DFT-PBE predicts that the (010) surface of orthorhombic NiGe (Pnma) (7.0 Å film) has a nearest-neighbor distance averaged over all atoms of 2.345 Å, a slab thickness d between the centres of the outermost atoms of 5.228 Å and a shortest interatomic distance of 2.331 Å.
DFT-PBEsol gives the (110) surface of Lu2Si2O7 (C2/m) (5.3 Å film) a nearest-neighbor distance averaged over all atoms of 1.726 Å, a slab thickness d between the centres of the outermost atoms of 4.100 Å and a shortest interatomic distance of 1.620 Å.
DFT-PBE predicts that the (100) surface of Cu3Sn (Pmmn) (4.3 Å film) has a nearest-neighbor distance averaged over all atoms of 2.613 Å, a slab thickness d between the centres of the outermost atoms of 2.704 Å and a shortest interatomic distance of 2.546 Å.
DFT-PBE predicts that a (100)-oriented InGaN₂ surface (Pmn2₁) (8.5 Å film) has a nearest-neighbor distance averaged over all atoms of 1.977 Å, a slab thickness d between the centres of the outermost atoms of 7.126 Å and a shortest interatomic distance of 1.856 Å.
PBE+D3(BJ) predicts that a two-dimensional structure of CuSnO₂ (P4mm) (2 layers) has a nearest-neighbor distance averaged over all atoms of 2.023 Å, a geometric thickness (center to center of the outermost atoms) of 5.936 Å and a mean layer spacing of 4.382 Å.
DFT-PBEsol gives a (001)-oriented titanium(IV) oxide surface (Pnma) (13.5 Å film) a nearest-neighbor distance averaged over all atoms of 1.831 Å, a slab thickness d between the centres of the outermost atoms of 12.23 Å and a shortest interatomic distance of 1.771 Å.
DFT-PBEsol predicts that a (010)-oriented Ta₂CSe surface (Imm2) (4.8 Å film) has a nearest-neighbor distance averaged over all atoms of 2.257 Å, a slab thickness d between the centres of the outermost atoms of 3.570 Å and a shortest interatomic distance of 2.062 Å.
DFT-PBEsol gives a (100)-oriented In₃PAs₂ surface (Imm2) (6.4 Å film) a nearest-neighbor distance averaged over all atoms of 2.568 Å, a slab thickness d between the centres of the outermost atoms of 4.807 Å and a shortest interatomic distance of 2.515 Å.
rev-vdW-DF2 predicts that a two-dimensional structure of NiClI (R3m) (2 layers) has a nearest-neighbor distance averaged over all atoms of 2.534 Å, a geometric thickness (center to center of the outermost atoms) of 8.911 Å and a mean layer spacing of 6.090 Å.
DFT (LDA) predicts that a (110)-oriented zincblende cadmium(II) telluride surface (11.3 Å film) has a nearest-neighbor distance averaged over all atoms of 2.749 Å, a slab thickness d between the centres of the outermost atoms of 9.516 Å and a shortest interatomic distance of 2.729 Å.
DFT-PBE gives a (11-20)-oriented Ga₂NAs surface (P3m1) (7.3 Å film) a nearest-neighbor distance averaged over all atoms of 2.054 Å, a slab thickness d between the centres of the outermost atoms of 6.712 Å and a shortest interatomic distance of 1.883 Å.
DFT-PBE predicts that a (11-20)-oriented Pb₂SSe surface (R-3m) (6.5 Å film) has a nearest-neighbor distance averaged over all atoms of 2.926 Å, a slab thickness d between the centres of the outermost atoms of 4.300 Å and a shortest interatomic distance of 2.879 Å.
DFT-PBEsol predicts that a (100)-oriented lutetium nickel borocarbide surface (I4/mmm) (6.9 Å film) has a nearest-neighbor distance averaged over all atoms of 1.814 Å, a slab thickness d between the centres of the outermost atoms of 5.374 Å and a shortest interatomic distance of 1.456 Å.
DFT-PBEsol predicts that a (10-10)-oriented MnPdGe surface (P-62m) (10.1 Å film) has a nearest-neighbor distance averaged over all atoms of 2.536 Å, a slab thickness d between the centres of the outermost atoms of 8.359 Å and a shortest interatomic distance of 2.428 Å.
DFT-PBE gives a (100)-oriented RuNiSnSi surface (Pmn2₁) (3.7 Å film) a nearest-neighbor distance averaged over all atoms of 2.374 Å, a slab thickness d between the centres of the outermost atoms of 3.650 Å and a shortest interatomic distance of 2.275 Å.
DFT-PBEsol predicts that the (100) surface of FeSbAs (Pmn21) (7.5 Å film) (remark: doubtful) has a nearest-neighbor distance averaged over all atoms of 2.337 Å, a slab thickness d between the centres of the outermost atoms of 6.131 Å and a shortest interatomic distance of 2.236 Å.
rev-vdW-DF2 gives a two-dimensional structure of TiCrS₄ (P2/m) (2 layers) a nearest-neighbor distance averaged over all atoms of 2.355 Å, a geometric thickness (center to center of the outermost atoms) of 8.532 Å and a mean layer spacing of 5.631 Å.
PBE+D3(BJ) predicts that a two-dimensional structure of WMoS₂Te₂ (Cm) (2 layers) has a nearest-neighbor distance averaged over all atoms of 2.512 Å, a geometric thickness (center to center of the outermost atoms) of 9.908 Å and a mean layer spacing of 6.508 Å.
DFT-PBE predicts that the (11-20) surface of Cs2PdC2 (P-3m1) (11.5 Å film) has a nearest-neighbor distance averaged over all atoms of 2.164 Å, a slab thickness d between the centres of the outermost atoms of 8.900 Å and a shortest interatomic distance of 1.272 Å.
DFT-PBE predicts that a (110)-oriented B2 ruthenium monosilicide surface (8.3 Å film) has a nearest-neighbor distance averaged over all atoms of 2.494 Å, a slab thickness d between the centres of the outermost atoms of 6.280 Å and a shortest interatomic distance of 2.445 Å.
DFT-PBEsol gives a (110)-oriented TiNb surface (I4₁/amd) (6.8 Å film) a nearest-neighbor distance averaged over all atoms of 2.695 Å, a slab thickness d between the centres of the outermost atoms of 4.396 Å and a shortest interatomic distance of 2.680 Å.
DFT-PBEsol predicts that a film with its surfaces parallel to the (0001) planes of Mg₃Sn (about 10 Å thick, with Zn for the outermost Mg) has a nearest-neighbor distance averaged over all atoms of 2.867 Å, a geometric thickness (center to center of the outermost atoms) of 7.821 Å and a nearest-neighbour separation between a substitutional atom and the host film of 2.916 Å.
DFT-PBEsol gives a (001)-oriented Pd₄Se surface (P-42₁c) (11.3 Å film) a nearest-neighbor distance averaged over all atoms of 2.445 Å, a slab thickness d between the centres of the outermost atoms of 9.762 Å and a shortest interatomic distance of 2.412 Å.
DFT-PBEsol predicts that a (10-10)-oriented alpha-ditantalum carbide surface (P-3m1) (16.1 Å film) has a nearest-neighbor distance averaged over all atoms of 2.154 Å, a slab thickness d between the centres of the outermost atoms of 14.73 Å and a shortest interatomic distance of 2.087 Å.
DFT-PBE gives a (100)-oriented löllingite-type ruthenium diarsenide surface (5.5 Å film) a nearest-neighbor distance averaged over all atoms of 2.376 Å, a slab thickness d between the centres of the outermost atoms of 4.584 Å and a shortest interatomic distance of 2.360 Å.
PBE+D3(BJ) predicts that a sheet of TaSe2 (P63/mmc) (3 layers) has a nearest-neighbor distance averaged over all atoms of 2.596 Å, a geometric thickness (center to center of the outermost atoms) of 16.08 Å and a mean layer spacing of 6.354 Å.
DFT-PBE predicts that a film with its surfaces parallel to the (111) planes of Zr₃Al (about 8 Å thick, with Mg for the outermost Al) has a nearest-neighbor distance averaged over all atoms of 2.999 Å, a geometric thickness (center to center of the outermost atoms) of 5.520 Å and a nearest-neighbour separation between a substitutional atom and the host film of 3.119 Å.
DFT-PBEsol predicts that the (110) surface of B2 CoAl (Pm-3m) (6.0 Å film) has a nearest-neighbor distance averaged over all atoms of 2.414 Å, a slab thickness d between the centres of the outermost atoms of 4.157 Å and a shortest interatomic distance of 2.380 Å.
DFT-PBE predicts that the (11-20) surface of ZrWN2 (P-6m2) (7.3 Å film) has a nearest-neighbor distance averaged over all atoms of 2.094 Å, a slab thickness d between the centres of the outermost atoms of 6.181 Å and a shortest interatomic distance of 2.028 Å.
DFT-PBEsol predicts that a film with its surfaces parallel to the (001) planes of hafnium(IV) oxide (about 8 Å thick, with S for the outermost O) has a nearest-neighbor distance averaged over all atoms of 2.123 Å, a geometric thickness (center to center of the outermost atoms) of 8.221 Å and a nearest-neighbour separation between a substitutional atom and the host film of 2.412 Å.
DFT-PBEsol predicts that a (100)-oriented Ag₃Al surface (I4/mmm) (8.0 Å film) has a nearest-neighbor distance averaged over all atoms of 2.743 Å, a slab thickness d between the centres of the outermost atoms of 5.973 Å and a shortest interatomic distance of 2.697 Å.
DFT-PBEsol predicts that a (010)-oriented elemental gallium-I surface (7.6 Å film) has a nearest-neighbor distance averaged over all atoms of 2.628 Å, a slab thickness d between the centres of the outermost atoms of 5.441 Å and a shortest interatomic distance of 2.569 Å.